interstitial O near the interface of Hf0.5Zr0.5O2/SiO2 on Si(001), 0.1 Å into the Si from interface 4, the lower (001) face of Si against SiO2, bonded to 2 Si at charge 0, bonded to 2 Si at charge -2, Fermi level at the VBM of Si, against O2 molecules by r²SCAN (remark: one site in one model; not converged with the cell's size; its depth differs with its charge; not checked against measurements) -> E^f (q = -2) -0.93 eV
O_i at the SiO2/Al0.25Ga0.75N interface for both polarities of Al0.25Ga0.75N, 2.4 Å into the Al0.25Ga0.75N from interface 2, the N face, (000-1), of Al0.25Ga0.75N against SiO2, bonded to 2 Al + 2 Ga at charge +2, bonded to 2 Al + 1 Ga at charge -2, Fermi level at the VBM of Al0.25Ga0.75N, against O2 molecules by r²SCAN (remark: one site in one model; includes a wider rearrangement of the stack; the defect moves or rebonds away from this site; not checked against measurements) -> E^f (q = +2) -1.65 eV
Zr(CH3)F3/D0_23-ZrAl3(110) (Al-terminated) by RPBE//rev-vdW-DF2 (remark: the same calculation in rev-vdW-DF2 missed its lab check) -> ΔE_form (ref. Zr(s), CH4(g), HF(g), H2(g)) -5.15 eV
CH2CHCC adsorbed on Al/Ru-terminated RuAl(110) by RPBE//rev-vdW-DF2 (remark: the same calculation in rev-vdW-DF2 missed its lab check) -> formation energy ΔEf with respect to gaseous CH4 and H2 5.58 eV
C2H5 adsorbed on Ir(111) precovered with 7.8 CO per nm², 1.03 nm² cell by RPBE//rev-vdW-DF2 (remark: the same calculation in rev-vdW-DF2 missed its lab check on clean surfaces; the layer rearranges into a higher form than its reference, and a lower one may exist) -> formation energy ΔEf with respect to gaseous CH4 and H2 2.66 eV, ΔΔE_ads vs. clean surface (positive = weaker binding) 1.09 eV
near-interface V_In at the cation-terminated In0.5Ga0.5As(001)/Al2O3 interface, 9.3 Å into the In0.5Ga0.5As from interface 2, the lower cation-terminated (001) face of In0.5Ga0.5As against Al2O3, at a site bonded to 4 As, Fermi level at the VBM of In0.5Ga0.5As, against tetragonal In by HSE06 (remark: one site in one model; the defect moves or rebonds away from this site; a hybrid's energy for a metal is a doubtful reference; not checked against measurements) -> E^f (q = +3) 2.73 eV, E^f (q = +2) 3.14 eV, E^f (q = +1) 2.95 eV
atomic H adsorbed on Si-terminated CoSi2(111) precovered with 6.1 H per nm², 1.49 nm² cell by optB88-vdW//rev-vdW-DF2 (remark: the same calculation in rev-vdW-DF2 missed its lab check on clean surfaces) -> formation energy referenced to gas-phase H2 -0.29 eV
RuSi in Pm-3m, neutral Ru vacancy by PBEsol on r2SCAN geometries (remark: not checked against measurements) -> E_f (bulk Ru reference) 2.03 eV
interstitial oxygen near the interface between HfSiO4 and Si(001), 0.5 Å into the Si from interface 2, the lower (001) face of Si against HfSiO4, bonded to 3 Si at charge +2, bonded to 2 Si at charge -2, Fermi level at the VBM of Si, against O2 molecules by r²SCAN (remark: one site in one model; not converged with the cell's size; its depth differs with its charge; not checked against measurements) -> E^f (q = +2) -1.40 eV, E^f (q = +1) -1.43 eV
atomic Rh adsorbed on Al/Rh-terminated RhAl(110) precovered with 3.0 I per nm², 1.01 nm² cell by rev-vdW-DF2 (remark: this method missed its lab check on clean surfaces) -> formation energy against Rh(s) 0.65 eV, ΔΔE_ads vs. clean surface (positive = weaker binding) -0.39 eV
interstitial O near the interface of monoclinic HfO2(001) on amorphous SiO2, 2.1 Å into the monoclinic HfO2 from interface 1, bonded to 1 O at charge +2, bonded to 1 Hf + 2 Si at charge -2, Fermi level at the VBM of monoclinic HfO2, against O2 molecules by HSE06 (remark: one site in one model; includes a wider rearrangement of the stack; the defect moves or rebonds away from this site; its depth differs with its charge; not checked against measurements) -> E^f (q = +2) -3.04 eV
orthorhombic IrSi in Pnma, No. 62, neutral Si vacancy by RPBE on r2SCAN geometries (remark: not checked against measurements) -> E_f (bulk Si reference) 3.24 eV
O_i in low-density a-InGaZnO4 (ρ = 5.53 g/cm³), at a site where it rests at charge 0 as a peroxide ion, with O bonded to Ga at 1.87 Å, Zn at 1.95 Å, and O bonded to Zn at 1.96 Å, Zn at 2.19 Å, Fermi level at the conduction band minimum, against ½O2 by DD-PBE0 (remark: a learned potential made the glass; not checked against measurements, and a related check on crystals missed; one site in one model) -> defect formation energy E^f[X^q] for q = -2 -2.93 eV
chemisorbed H atom on acac-modified Mo(321) (ligand density 2.4 nm⁻²), 1.67 nm² cell, acac: acetylacetonate by RPBE//rev-vdW-DF2 (remark: the same calculation in rev-vdW-DF2 missed its lab check on clean surfaces) -> formation energy referenced to gas-phase H2 -0.62 eV
vacant Al site close to the coherent, pseudomorphic Al0.25Ga0.75N/GaN(0001) interface, 3.5 Å into the Al0.25Ga0.75N from interface 2, the N face, (000-1), of GaN against Al0.25Ga0.75N, at a site bonded to 4 N, Fermi level at the VBM of GaN, against fcc Al by HSE06 (remark: one site in one model; a hybrid's energy for a metal is a doubtful reference; not checked against measurements) -> E^f (q = 0) 9.72 eV, E^f (q = -1) 11.09 eV, E^f (q = -2) 12.85 eV, E^f (q = -3) 15.01 eV
Hf(CH3O)(MeCp)2(CH3)(NH3) adsorbed on Hf/N-terminated HfN(100) by optB88-vdW//rev-vdW-DF2 (remark: the same calculation in rev-vdW-DF2 missed its lab check) -> formation energy E_f with respect to solid hafnium and gaseous CH4, H2O, NH3 and H2 7.56 eV
Cu(hfac) adsorbed on Al/Cu-terminated θ-CuAl2(101), hfac: hexafluoroacetylacetonate by r2SCAN+rVV10//rev-vdW-DF2 (remark: the same calculation in rev-vdW-DF2 missed its lab check) -> formation energy E_f with respect to solid copper and gaseous H2O, CH4, HF and H2 8.08 eV
CH3O on Ru(0001) with 5.9 preadsorbed Cl atoms per nm², 1.02 nm² cell by r2SCAN+rVV10//rev-vdW-DF2 (remark: the same calculation in rev-vdW-DF2 missed its lab check on clean surfaces) -> formation energy referenced to gas-phase CH4, H2O and H2 0.78 eV, ΔΔE_ads vs. clean surface (positive = weaker binding) 0.46 eV
indium on the hafnium site near the interface of a-HfO2 on a-InGa3Zn2O8, 1.8 Å into the amorphous HfO2 from interface 1, at a site bonded to 6 O, Fermi level at the VBM of amorphous InGa3Zn2O8, against tetragonal In and hcp Hf by r²SCAN (remark: one site in one model; not checked against measurements) -> E^f (q = +1) 6.39 eV, E^f (q = 0) 7.47 eV, E^f (q = -1) 8.03 eV
Al(CH3)I* on Al/Cu-terminated η2-CuAl(001), Miller indices in the b < c < a setting by rev-vdW-DF2 (remark: this method missed its lab check) -> ΔE_form (ref. Al(s), CH4(g), HI(g), H2(g)) -1.55 eV
SiI2N(CH3)2* on tetragonal MoSi2(110) (Mo/Si termination) by rev-vdW-DF2 (remark: this method missed its lab check; an adsorbate has partly split; some starts fell apart, so it may be short-lived) -> ΔE_form against gas-phase CH4, NH3, SiH4, HI and H2 -2.83 eV
near-interface Ga vacancy, Al2SiO5 on (0001) GaN, 3.5 Å into the GaN from interface 1, the Ga face, (0001), of GaN against Al2SiO5, at a site bonded to 4 N, Fermi level at the VBM of GaN, against α-Ga by r²SCAN (remark: one site in one model; the defect moves or rebonds away from this site; includes a wider rearrangement of the stack; not converged with the cell's size; an unsure charge correction; not checked against measurements) -> E^f (q = +4) 3.34 eV
B_i near the SiO2/Si3N4 interface, 1.1 Å into the amorphous Si3N4 from interface 2, bonded to 1 N + 2 O at charge +3, bonded to 1 N + 1 O + 1 Si at charge -1, Fermi level at the VBM of amorphous Si3N4, against α-rhombohedral B by HISS (remark: one site in one model; includes a wider rearrangement of the stack; not converged with the cell's size; not checked against measurements) -> E^f (q = -1) 5.02 eV
single O vacancy near where noncrystalline Al2O3 meets the (001) face of SnO, 4.9 Å into the amorphous Al2O3 from interface 2, at a site bonded to 3 Al, Fermi level at the VBM of SnO, against O2 molecules by r2SCAN+rVV10 (remark: one site in one model; a lower structure may be missing; not checked against measurements) -> E^f (q = +2) 6.68 eV
adsorbed Al(CH3)3Cl on Rh(100) by optB88-vdW//rev-vdW-DF2 (remark: the same calculation in rev-vdW-DF2 missed its lab check) -> ΔE_form (ref. Al(s), CH4(g), HCl(g), H2(g)) -0.73 eV
a Si vacancy near the interface of Si3N4 on Si(001), 9.3 Å into the Si from interface 1, at a site bonded to 4 Si, Fermi level at the VBM of Si, against Si by r²SCAN (remark: one site in one model; the defect moves or rebonds away from this site; the carrier is trapped on other atoms nearby; not checked against measurements) -> E^f (q = -2) 5.08 eV
interstitial oxygen near the interface between amorphous HfO2 and the underlying amorphous InGaZn4O7, 5.1 Å into the amorphous InGaZn4O7 from interface 2, bonded to 2 Ga + 2 Zn at charge 0, bonded to 2 Ga + 2 Zn at charge -2, Fermi level at the VBM of amorphous InGaZn4O7, against O2 molecules by HSE06 (remark: one site in one model; the defect moves or rebonds away from this site; not checked against measurements) -> E^f (q = 0) 0.85 eV, E^f (q = -1) 2.89 eV, E^f (q = -2) 4.31 eV
near-interface Ga vacancy, SiO2 on (1-100) GaN, 4.3 Å into the GaN from interface 2, at a site bonded to 4 N, Fermi level at the VBM of GaN, against α-Ga by r²SCAN (remark: one site in one model; not checked against measurements) -> E^f (q = 0) 7.36 eV, E^f (q = -1) 8.26 eV, E^f (q = -2) 9.64 eV, E^f (q = -3) 11.55 eV
O vacancy in the near-interface region of amorphous Al2O3 on a single MoS2 layer, 1.5 Å into the amorphous Al2O3 from interface 1, at a site bonded to 3 Al, Fermi level at the VBM of monolayer MoS2, against O2 molecules by r2SCAN+rVV10 (remark: one site in one model; includes a wider rearrangement of the stack; not converged with the cell's size; a lower structure may be missing; not checked against measurements) -> E^f (q = +2) 1.33 eV
SiCl2SiCl3 on the Si/Ti-terminated C54 TiSi2(131) surface (a < b < c setting) by optB88-vdW//rev-vdW-DF2 (remark: the same calculation in rev-vdW-DF2 missed its lab check; some starts fell apart, so it may be short-lived) -> formation energy referenced to gas-phase HCl, SiH4 and H2 -6.70 eV
CH3C(CH3)NC(CH3)N on Al/Ni-terminated NiAl(110) at an initial Al adatom coverage of 12.8 × 10¹⁴ cm⁻², 0.94 nm² cell by r2SCAN+rVV10//rev-vdW-DF2 (remark: the same calculation in rev-vdW-DF2 missed its lab check on clean surfaces) -> formation energy referenced to gas-phase CH4, NH3 and H2 4.50 eV, ΔΔE_ads vs. clean surface (positive = weaker binding) -0.46 eV
SiH3SiHSiH3 adsorbed on a Co/Si-terminated CoSi(100) slab already carrying 0.6 iPr-dad per nm², 1.56 nm² cell, iPr-dad: 1,4-diisopropyl-1,4-diazabutadiene by r2SCAN+rVV10//rev-vdW-DF2 (remark: the same calculation in rev-vdW-DF2 missed its lab check on clean surfaces; the slab's lower magnetic state isn't used) -> formation energy ΔEf with respect to gaseous SiH4 and H2 -4.07 eV